When holes in CaPbO3 in Pnma is calculated with r2SCAN+SOC (remark: The undoped crystal's own electrons and holes change the coefficient by 10 μV/K or more up to 10¹⁸ per cm³ at 900 K, and the second set's often at heavier doping and lower temperature too. Those values hang on the gap, and on giving electrons and holes the same relaxation time. r2SCAN usually makes a gap too narrow. HSE06 gives these bands a gap of 1.70 eV), the Seebeck coefficient at room temperature and a carrier concentration of 1e+18 cm⁻³ is 633 uV/K, the Seebeck coefficient at room temperature and a carrier concentration of 1e+19 cm⁻³ is 437 uV/K, the Seebeck coefficient at room temperature and a carrier concentration of 1e+20 cm⁻³ is 258 uV/K and the Seebeck coefficient at room temperature and a carrier concentration of 1e+21 cm⁻³ is 116 uV/K.
We ran DFT-HSE06 on Ba2CuUO6 in I4/mmm and found that its ε_inf is 4.41, its RI is 2.10, its birefringence is 0.093, its sub-gap reflectivity R is 0.126 and its electronic polarizability volume is 18.9 Å³ per formula unit.
We ran DFT-r2SCAN on the indium tungsten oxide In6WO12 in R-3 and found that its Fröhlich α for holes is 8.9 and its electron Fröhlich coupling constant is 1.4.
We ran r2SCAN+rVV10 on Bi3AsTe6 in R3m and found that its percentage change in lattice constant a for a volume change of 1% is 0.16 and its percent change in lattice parameter c per 1% change in volume is 0.67.
When CB electrons in strontium tin fluoride Sr2SnF8 in C2/m is calculated with HSE06+SOC, the Seebeck coefficient at 900 K and a carrier concentration of 1e+18 cm⁻³ is -597 uV/K, the Seebeck coefficient at 900 K and a carrier concentration of 1e+19 cm⁻³ is -400 uV/K, the Seebeck coefficient at 900 K and a carrier concentration of 1e+20 cm⁻³ is -210 uV/K and the Seebeck coefficient at 900 K and a carrier concentration of 1e+21 cm⁻³ is -66 uV/K.
When Rb2PO3F (rubidium monofluorophosphate) in Pnma is calculated with DFT-r2SCAN, the Fröhlich coupling constant α for electrons is 4.33, the electron polaron binding energy Ep is 145 meV, the electron polaron effective mass is 1.4 m₀, the Fröhlich electron-phonon coupling parameter for holes is 14.0 and the average LO phonon energy is 32 meV.
We ran r2SCAN+SOC on mobile holes (h⁺) in potassium thulium sulfide KTmS2 in R-3m and found that its (PF/τ)_max (300 K, abs(S) ≥ 100 μV/K) is 8.2 ×10¹⁰ W/(m K² s).
We ran DFT-r2SCAN on Zn3TeS2 in Cc (remark: signs depend on the cell's orientation) and found that its piezoelectric modulus d31 is 0.2 pC/N, its piezoelectric modulus d32 is 0.1 pC/N, its piezoelectric modulus d33 is 0.0 pC/N and its piezoelectric modulus d35 is -0.1 pC/N.